Calculated properties

Crystal, System, Functional, Remark, C_Q(⁷¹Ga) [MHz]
amorphous In-Ga-Zn oxide (In:Ga:Zn = 1:2:1), "Ga atom (bonded to 4 O; 3.83 Å from the defect) at an O vacancy (charge +2; the missing O was bonded to 1 In, 1 Ga and 2 Zn; nearest metals Ga at 2.5 Å, In at 2.6 Å, Zn at 2.6 Å, Zn at 3.4 Å and Ga at 3.5 Å)", LAK on r2SCAN geometries, "such values missed their lab check; a learned potential made the glass; the sign means little, as η is near 1", -25.0
amorphous Ga-Zn-O with Ga:Zn = 2:1, "Ga atom (bonded to 4 O; 3.08 Å from the defect) at interstitial H (charge -1; as H on metal; nearest metals Ga at 1.5 Å, Ga at 2.6 Å, Ga at 2.8 Å, Ga at 3.1 Å and Zn at 3.1 Å)", HSE06 on r2SCAN geometries, such values missed their lab check; a learned potential made the glass; usually not the lowest form at this charge; includes a lasting rearrangement of the glass, -12.9
amorphous oxide with a metal composition of In:Ga:Zn = 3:2:1, "Ga atom (bonded to 4 O; 3.98 Å from the defect) at an O vacancy holding one H (charge +1; as H on metal; the missing O was bonded to 1 In, 2 Ga and 1 Zn; nearest metals Ga at 1.9 Å, In at 2.4 Å, Zn at 2.5 Å, Ga at 2.6 Å and Ga at 3.5 Å)", LAK on r2SCAN geometries, such values missed their lab check; a learned potential made the glass, 13.2
amorphous In-Ga-O with In:Ga = 2:1, "Ga atom (bonded to 4 O; to 5 O without the defect; 4.00 Å from the defect) at an O vacancy (charge 0; the missing O was bonded to 2 In and 1 Ga; nearest metals In at 1.7 Å, In at 1.9 Å, Ga at 2.0 Å, In at 3.6 Å and In at 3.8 Å)", LAK on r2SCAN geometries, such values missed their lab check; a learned potential made the glass, 22.5
amorphous Ga2O3 (a-Ga2O3), "Ga atom (bonded to 4 O; 3.22 Å from the defect) at an O vacancy holding one H (charge +1; as H on metal; the missing O was bonded to 3 Ga; nearest metals Ga at 1.7 Å, Ga at 1.9 Å, Ga at 2.8 Å, Ga at 2.9 Å and Ga at 3.2 Å)", HSE06 on r2SCAN geometries, such values missed their lab check; a learned potential made the glass, 18.0
amorphous oxide with a metal composition of In:Ga:Zn = 2:1:2, "Ga atom (bonded to 4 O; 3.98 Å from the defect) at an O vacancy holding two H (charge +2; as one H on metal and a hydroxyl; the missing O was bonded to 2 In and 1 Zn; nearest metals In at 1.8 Å, Zn at 2.5 Å, Zn at 2.7 Å, In at 2.8 Å and Zn at 3.2 Å)", LAK on r2SCAN geometries, such values missed their lab check; a learned potential made the glass; the structure isn't a minimum in HSE06; includes a lasting rearrangement of the glass, 21.1
amorphous Ga-Zn-O with Ga:Zn = 5:1, "Ga atom (bonded to 4 O; to 5 O without the defect; 3.11 Å from the defect) at an O vacancy with one H 2.8 Å away (charge -1; as H on metal; the missing O was bonded to 3 Ga; the metals nearest to the vacant site are Ga at 1.5 Å, Ga at 1.6 Å, Ga at 2.3 Å, Ga at 2.9 Å and Ga at 3.1 Å)", LAK on r2SCAN geometries, such values missed their lab check; a learned potential made the glass; metals trap two of the electrons, -20.4
amorphous In-Ga oxide (In:Ga = 1:2), "Ga atom (bonded to 4 O; 3.28 Å from the defect) at an O vacancy (charge 0; the missing O was bonded to 2 In and 1 Ga; nearest metals In at 1.6 Å, Ga at 1.8 Å, In at 2.7 Å, Ga at 3.0 Å and Ga at 3.3 Å)", HSE06 on r2SCAN geometries, "such values missed their lab check; a learned potential made the glass; the sign means little, as η is near 1", -15.8